Within HSE06 on r2SCAN geometries, an In atom (neighbours O at 2.05, 2.08, 2.10 and 2.24 Å; nearest metal Ga at 2.94 Å; 2.4 Å from the defect) at an O vacancy (charge +1; the missing O was bonded to 2 In and 1 Ga; nearest metals In at 1.1 Å, In at 2.4 Å, Ga at 2.9 Å, Ga at 3.3 Å and Zn at 3.7 Å) in amorphous InGaZnO4 (cooled at 270 K/ps) (remark: not checked against measurements; a learned potential made the glass; the structure isn't a minimum in HSE06; this method's Ga and In couplings were 30 to 70% too small in two measured radicals; the isotropic part lacks core polarization; this form is never the stable one in HSE06) is found to have a ¹¹⁵In isotropic hyperfine coupling constant of 1169 MHz, a ¹¹⁵In A-tensor principal value (smallest by absolute value) of 1112 MHz, an A_mid(¹¹⁵In) (hyperfine principal value of intermediate magnitude) of 1114 MHz and a largest-magnitude principal value of the ¹¹⁵In hyperfine tensor of 1280 MHz.